First-principles data

BiF₅ [I4/m, no. 87], substitutional iridium impurity at the bismuth site, 1 in 4
functional: GGA-PBEsol
remark: doubtful: the moment doesn't fit the electron count, so bands are partly filled on this k-mesh
net spin magnetisation per cell: 2.659 Bohr magnetons
largest local magnetic moment (spin contribution): 1.373 Bohr magnetons

orthorhombic ordered Sn₀.₂₅Si₀.₇₅ [Fmm2, orthorhombic], (010)-oriented surface, 4.8 Å slab, dangling bonds saturated with H
functional: RPBE
calculated E_g: 1.25 eV

tetragonal TaVC₂ [P4/mmm, tetragonal], (110)-oriented surface, slab thickness = 8.6 Å
functional: GGA-PBEsol
density of states N(E) averaged over approximately E_F ± 0.2 eV: 0.517 states/eV per atom

rhombohedral ordered GaTe₀.₅Se₀.₅ [R3m, rhombohedral], 2D sheet, 2 layers thick
functional: PBE+D3(BJ)
remark: doubtful
CBM depth below vacuum: 3.87 eV

C15 ScNi₂, Lu_Sc defect, substituted fraction x = 1/8
functional: optB88-vdW
remark: doubtful: it includes the strain energy of another functional's geometry
substitution energy E_sub: 0.11 eV

monoclinic GdAl₂GaO₆ [Cm, monoclinic]
functional: MACE-MPA-0 (machine-learned potential)
bulk modulus B_0: 143 GPa

ZrSSe [P3m1], neutral S-on-Se antisite, 27-atom cell, from the pure elements
functional: r²SCAN+D3(BJ)
formation energy E_f: -0.42 eV

tetragonal Ge [I4/mmm, tetragonal], (101)-oriented surface, 10.3 Å slab, dangling bonds saturated with H
functional: DFT-LDA
calculated E_g: 0.45 eV

tetragonal ZrNi₄As₂ [P4₂/mnm, tetragonal], (001)-oriented surface, slab thickness = 5.6 Å
functional: WC
remark: doubtful: it includes the strain energy of another functional's geometry
surface energy σ: 2.00 J m-2

CsCl-type CoFe, (110)-oriented surface, slab thickness = 5.9 Å
functional: r²SCAN
workfunction: 4.94 eV

BiSc3Se2Te4, sheet
functional: revTPSS
remark: doubtful: it includes the strain energy of another functional's geometry
enthalpy of formation: -1.13 eV/atom

orthorhombic ordered In₀.₄Ga₀.₄Al₀.₂P [Imm2, orthorhombic]
functional: GGA-PBEsol
m_e*: 0.13 m_0